DFT results

crystal & case & functional & result \\
\hline
the fourth transition state in the aqueous cleavage of the Si-N bond of Si(NH2)3-N(SiH3)2 (a cluster model of silicon nitride) by water (helped by H2PO4⁻) & 3 further explicit waters, etchant at 1 mol/L, associative path; at this point: Si-N breaks & B3LYP-D4/C-PCM & silicon–nitrogen separation along the bond to the leaving group 2.384 angstrom; magnitude of the imaginary vibrational frequency 134 cm^-1 \\
first intermediate in the aqueous cleavage of the Si-N bond of Si(NH2)(OH)2-N(SiH3)2 (a cluster model of silicon nitride) by HF with H3O⁺ & 3 further explicit waters, etchant at 1 mol/L, its parts already together, associative path; at this point: adduct & B3LYP-D4/C-PCM & silicon–nitrogen separation along the bond to the leaving group 1.737 angstrom; silicon–fluorine distance in the new bond 1.742 angstrom; new bond–leaving group bond angle 94 degrees \\
first intermediate of Si-N bond cleavage by H2SO4 in the silicon nitride cluster model SiF3-NHSiH3 in water & 3 further explicit waters, etchant at 1 mol/L, its parts already together, associative path; at this point: adduct & B3LYP-D4/C-PCM & silicon–nitrogen separation along the bond to the leaving group 1.700 angstrom; silicon–oxygen distance in the new bond 1.909 angstrom; new bond–leaving group bond angle 86 degrees \\
aqueous Si(OH)2F-NHSiH3 & before any attack on the bond shown by the dash & B3LYP-D4/C-PCM & silicon–nitrogen separation along the bond to the leaving group 1.689 angstrom \\
fourth transition state in the aqueous cleavage of the Si-N bond of Si(NH2)2(OH)-NHSiH3 (a cluster model of silicon nitride) by HF & 3 further explicit waters, etchant at 1 mol/L, associative path; at this point: Si-F forms & B3LYP-D4/C-PCM & silicon–nitrogen separation along the bond to the leaving group 1.733 angstrom; magnitude of the imaginary vibrational frequency 116 cm^-1; length of the forming Si–F bond 2.507 angstrom; bond angle between the attacking and departing groups 174 degrees \\
transition state of the gas-phase reaction Si(CH3)3(NHSi(CH3)3) + cyclo[OSiH2OSiH2OSiH2OSiH2] → Si(CH3)3(NHSiH2OSiH2OSiH2OSiH2OSi(CH3)3) & singlet path; second reactant: a molecular model of a siloxane ring of four Si; surface modeled: silica & ωB97X-D3(BJ) & length of the forming Si–N bond 1.80 angstrom; Mayer's bond order for the nascent silicon-nitrogen bond 0.88 \\
first intermediate in the aqueous cleavage of the Si-N bond of Si(OSiH3)(NH2)2-NHSiH3 (a cluster model of silicon oxynitride) by HF2⁻ & 3 further explicit waters, etchant at 1 mol/L, associative path; at this point: adduct & B3LYP-D4/C-PCM & silicon–nitrogen separation along the bond to the leaving group 1.731 angstrom; silicon–fluorine distance in the new bond 1.738 angstrom; new bond–leaving group bond angle 90 degrees \\
the second transition state in the aqueous cleavage of the Si-N bond of Si(OSiH3)(NH2)2-NHSiH3 (a cluster model of silicon oxynitride) by HF & 3 further explicit waters, etchant at 1 mol/L, associative path; at this point: Si-O forms and 2 H transfers & B3LYP-D4/C-PCM & silicon–nitrogen separation along the bond to the leaving group 1.714 angstrom; magnitude of the imaginary vibrational frequency 64 cm^-1; length of the forming Si–O bond 3.071 angstrom; bond angle between the attacking and departing groups 171 degrees \\